Calculated properties

Calculations on the a-HfO₂–Ru₃Mo interface with r2SCAN with HSE06 band edges (remark: a learned potential made the glass; doubtful) yield a hole barrier height of 3.677 eV.

With HSE06+SOC, we obtain for Hg₀.₅₆₂₅Cd₀.₄₃₇₅S₀.₁₂₅Se₀.₈₇₅/CdSe (substrate: ZnTe(001)) a barrier height for electrons going from Hg₀.₅₆₂₅Cd₀.₄₃₇₅S₀.₁₂₅Se₀.₈₇₅ to CdSe of 0.649 eV, a barrier height for holes going from Hg₀.₅₆₂₅Cd₀.₄₃₇₅S₀.₁₂₅Se₀.₈₇₅ to CdSe of 0.264 eV, a calculated energy gap of Hg₀.₅₆₂₅Cd₀.₄₃₇₅S₀.₁₂₅Se₀.₈₇₅ of 0.469 eV and a calculated energy gap of CdSe of 1.381 eV.